Simulation summary

When the first transition state in the aqueous cleavage of the Ti-N bond of Ti(OOH)(OH)2-NHTi(OH)3 (a cluster model of titanium nitride in peroxide) by HF2⁻ (3 further explicit waters, etchant at 1 mol/L, a path on which the metal first binds the new group; at this point: Ti-F forms) is calculated with B3LYP-D4/C-PCM, the length of the Ti–N bond to the leaving group is 2.110 angstrom, the unsigned wavenumber of the imaginary mode is 109 cm^-1, the interatomic distance r(Ti-F) for the developing bond is 2.798 angstrom and the forming bond–leaving group bond angle is 86 degrees.
When TS1 for aqueous HF cleavage of the Ti-N bond in TiF3-NHTi(OH)3, a cluster for the oxidised Ti nitride surface (3 further explicit waters, etchant at 1 mol/L, a path on which the metal first binds the new group; at this point: Ti-F forms and H transfer) is calculated with B3LYP-D4/C-PCM, the length of the Ti–N bond to the leaving group is 2.125 angstrom, the unsigned wavenumber of the imaginary mode is 64 cm^-1, the interatomic distance r(Ti-F) for the developing bond is 3.064 angstrom and the forming bond–leaving group bond angle is 88 degrees.
When the first intermediate in the aqueous cleavage of the Ti-N bond of Ti(OH)3-NHTi(OH)3 (a cluster model of the oxidised surface of a nitride of Ti) by H2PO4⁻ (3 further explicit waters, etchant at 1 mol/L, a path on which the metal first binds the new group; at this point: with the bond whole and a new group other than water on the metal) is calculated with B3LYP-D4/C-PCM, the length of the Ti–N bond to the leaving group is 2.094 angstrom.